Q: What does LDA give for Ta3Nb3PN5 (C2)?
A: The average DOS within approximately ±0.4 eV of the Fermi level is 0.113 states/eV per atom and the ΔE$_{mix}$ vs. C2 TaNbP$_2$ and C2 TaNbN$_2$ is 180.2 meV per atom.

Q: What does GGA-PBE give for a neutral Cu-on-Co antisite in Co2Cu (I4/mmm) (27-atom cell)?
A: The average DOS within approximately ±0.4 eV of the Fermi level is 0.963 states/eV per atom, the degree of spin polarisation around E$_F$ is -63.24 %, the net spin magnetization integrated over the cell is 27.56 μB and the max. atomic spin moment m$_s$ is 1.665 μB.

Q: What does GGA-PBEsol give for tetragonal C$_2$TaTi (#123)?
A: The average DOS within approximately ±0.4 eV of the Fermi level is 0.297 states/eV per atom.

Task: estimate the r²SCAN result for 1T-platinum ditelluride.
Answer: average DOS within approximately ±0.4 eV of the Fermi level 0.358 states/eV per atom